First-principles data

A neutral Ce-on-Co antisite (10-fold site) in Ce2Fe12Co5 (R-3m) (38-atom cell, from the pure elements) was studied in MACE-MPA-0 (machine-learned potential), where its formation energy equals 1.90 eV.
LiCu2GaS4 (Fmm2) was studied in PET-OMat-S (machine-learned potential), where its volume equals 19.0 Å³ per atom.
Within HSE06, a Re substitutional on Si (site 6 of 8) in 24R-silicon carbide (4.17% Re) (remark: doubtful: the cell isn't fully relaxed) is found to have a calculated widest gap near the Fermi level of 0.542 eV, a calculated gap between filled and empty levels of 0.303 eV, a net spin moment of the cell of 1 μB and a largest spin moment on one atom of 0.530 μB. Experimentally, undoped SiC (24R, R3m) has a band gap of 2.73 eV.
Within HSE06, tetragonal Si2 Ta3 (P4/mbm, no. 127) is found to have a density of states within about 0.4 eV of the Fermi level of 0.422 states/eV per atom.
An Au substitutional on Ni in tetragonal Ge1 Ni2 Pd2 Si1 (P4mm, no. 99) (1 in 8) was studied in HSE06, where its density of states within about 0.4 eV of the Fermi level equals 0.219 states/eV per atom.
tetragonal Co2 Ga1 Ni1 (P4/mmm, no. 123) was studied in SevenNet-l3i5 (machine-learned potential) (remark: doubtful: the cell and its end members may not have kept one structure), where its energy of mixing from Co3Ga and Ni3Ga in the Pm-3m structure equals -0.596 meV/atom.
Within r2SCAN+rVV10, a neutral Al vacancy (12-fold site) in tetragonal Al5 Co1 Nb1 (P4/mmm, no. 123) (28-atom cell) is found to have a density of states within about 0.4 eV of the Fermi level of 0.376 states/eV per atom.
Within AM05, tetragonal Al2 Ir2 Mn3 Ti1 (P-4m2, no. 115) (remark: doubtful) is found to have a density of states within about 0.4 eV of the Fermi level of 0.591 states/eV per atom, a spin polarisation near the Fermi level of 76.05 % and a largest spin moment on one atom of 2.749 μB.
the (1 1 0) tetragonal Cu1 Ni8 surface (I4/mmm, no. 139) (20.8 Å film) was studied in PBEsol, where its work function equals 5.06 eV.
tetragonal Ba1 Ca1 O6 Ti2 (P4mm, no. 99) was studied in vdW-DF-cx (remark: doubtful), where its electron effective mass equals 0.59 electron masses.
Within r2SCAN, double perovskite La2NiTiO6 is found to have a magnetic moment of 0.20 μB per atom.
Within PBEsol, tetragonal Cu1 Ni2 Pt1 Ti8 (I4/mmm, no. 139) is found to have a longitudinal speed of sound in a polycrystal of 5.792 km/s, a transverse speed of sound in a polycrystal of 2.974 km/s and an elastic Debye temperature of 405.1 K.
Ti2Ru6B (Fm-3m) was studied in PBEsol+DMFT, where its largest lasting moment of a d shell in the paramagnet equals 0.126 μB, its largest instantaneous moment of a d shell equals 1.566 μB and its mass enhancement of the quasiparticles equals 1.178.
Within HSE06, a thin film exposing the (001) face of Ba1 In6 Ir4 (about 10 Å thick (on the ordered crystal's own axes)) is found to have a calculated band gap of 0.00 eV.
A neutral Al vacancy in cubic Laves phase ytterbium dialuminide (24-atom cell, Yb-rich) was studied in r2SCAN, where its formation energy equals 1.08 eV.
Within HSE06, a neutral Au antisite on the Se site in monoclinic Au1 Se1 Te1 (P2/c, no. 13) (24-atom cell, from the pure elements) (remark: doubtful: it includes the strain energy of another functional's geometry) is found to have a formation energy of 0.90 eV.
Within PBEsol, Mg4IrRhGe2 (P-6m2) is found to have a volume of 17.1 Å³ per atom.
Within PBEsol, a thin film exposing the (311) face of platinum dialuminide (PtAl2) (about 7 Å thick, with In for the outermost Al) is found to have a calculated band gap of 0.00 eV.
the (1 1 0) orthorhombic N2 Ta1 W1 surface (Cmc2_1, no. 36) (12.2 Å film) was studied in r2SCAN+SOC, where its density of states within about 0.2 eV of the Fermi level equals 0.366 states/eV per atom.
Al substituting for In (site 3 of 3) in In3Ga3P2Sb4 (Cm) (1 in 9) was studied in r2SCAN+SOC (remark: doubtful: it includes the strain energy of another functional's geometry), where its substitution energy equals -0.43 eV.
Within PBEsol, the (10-11) rhombohedral Mo1 Ta4 surface (R-3m, no. 166) (11.5 Å film) is found to have a density of states within about 0.2 eV of the Fermi level of 1.019 states/eV per atom.
A thin film exposing the (110) face of Bi1 Ta1 Ti2 (about 12 Å thick, with As for the outermost Bi) was studied in r2SCAN, where its density of states within about 0.2 eV of the Fermi level equals 0.785 states/eV per atom.
Within PET-OMat-S (machine-learned potential), a neutral Ge vacancy (site 2 of 4) in SnSi5C2Ge4 (P1) (24-atom cell, from the pure elements) is found to have a formation energy of -0.35 eV.
Within HSE06+D3, an ultrathin sheet of monoclinic S5 Se1 Sn2 Zr1 (Cm, no. 8) (1 layer) is found to have a mean distance to the nearest neighbour of 2.558 Å, a height between the outermost atoms of 3.082 Å, a lattice constant a of 3.671 Å and a lattice constant b of 19.18 Å.
tetragonal Ag1 La4 Mg3 (P4/mmm, no. 123) was studied in PBEsol, where its lattice constant a equals 3.893 Å and its lattice constant c equals 15.25 Å.
Within PBEsol, the (1 1 0) cubic Ge1 Ir1 Mn1 Ru1 surface (F-43m, no. 216) (4.2 Å film) (remark: doubtful) is found to have a spin polarisation near the Fermi level of 51.27 %.
An As substitutional on Te (2-fold site) in a sheet of germanium monotelluride (GeTe) (1 in 16) was studied in HSE06 (remark: doubtful), where its substitution energy equals 1.01 eV.
Within PBEsol, a thin film exposing the (010) face of Co1 Ni3 Pt3 (about 7 Å thick (on the ordered crystal's own axes), with Au for the outermost Pt) is found to have a magnetic moment of 0.68 μB per atom.
Within r2SCAN, a Mo substitutional on Re in trigonal nickel perrhenate (NiRe2O8) (P-3m1, no. 164) (1 in 6) is found to have a calculated widest gap near the Fermi level of 2.440 eV and a calculated gap between filled and empty levels of 0.192 eV.
A neutral Zn antisite on the Be site (site 1 of 3) in rhombohedral Be3 Cd1 S7 Zn3 (R3m, no. 160) (42-atom cell, from the pure elements) was studied in PBEsol, where its formation energy equals 0.28 eV.
monoclinic Ag1 S3 Sb1 (C2/m, no. 12) was studied in AM05, where its density of states within about 0.4 eV of the Fermi level equals 0.415 states/eV per atom.
rhombohedral Mg1 O3 Pd1 (R-3, no. 148) was studied in r2SCAN, where its elastic constant C33 equals 237.0 GPa, its elastic constant C44 equals 88.33 GPa, its Poisson's ratio (Hill average) equals 0.298, its longitudinal speed of sound in a polycrystal equals 7.077 km/s, its transverse speed of sound in a polycrystal equals 3.793 km/s and its elastic Debye temperature equals 575.8 K.